crystal, symmetry, system, functional, remark, result
Mo1 Re1 S2 Te2, Imm2, "point defect V_S^{0} (next to 2 Mo and 1 Re), simulation box of 24 atoms", r2SCAN, -, average nearest-neighbor outward relaxation at the defect site -0.043 angstrom; displacement d_max of the most displaced host atom 0.070 angstrom
tetradymite-type Sb2SeTe2, -, "freestanding sheet, 1 monolayer", PW91, -, IP 4.93 eV
Pd3 Re2 Ru3, P-1, "point defect Fe_Ru (next to 5 Pd, 3 Re and 4 Ru), 1/12 substitution", PET-OMat-S (machine-learned potential), -, ΔE_sub 0.10 eV
1T-hafnium disulphide, -, "freestanding sheet, 1 monolayer", r2SCAN, -, IP 6.66 eV
(110)-oriented zincblende cadmium(II) telluride surface, F-43m, d_slab = 20.6 Å, PET-OMAD-S (machine-learned potential), -, E_surf 0.26 J m⁻²
FeB-type TiSi, Pnma, "(001) surface, 4.9 Å film", LDA, -, E_surf 2.79 J m⁻²
Ag1 Ca1 P1, P-62m, -, PBEsol, -, ΔE_f -0.82 eV/atom
Ca1 Hg1 P1, P-62m, -, PBEsol, -, ΔE_f -0.61 eV/atom
InGaAlN3, P21, "(001) surface, 4.9 Å film", HSE06@PBE, -, conduction band minimum below the vacuum level 4.11 eV
InTe, -, "Pb substituting for In in a sheet, 12.5% Pb", PBEsol, "doubtful: the k-mesh, or the interpolation on it, may be too coarse", work function Φ 4.27 eV
(100)-oriented As2 In3 P1 surface, I-4m2, d_slab = 4.3 Å, r2SCAN, -, mean nearest-neighbor separation 2.542 angstrom; film thickness t from the outermost nuclear positions 3.412 angstrom; smallest interatomic separation 2.478 angstrom
W2TiVO8, Cmmm, -, PBE, doubtful, wavenumber of the lowest-lying optical phonon at the Brillouin zone centre (negative if imaginary) 145.2 cm-1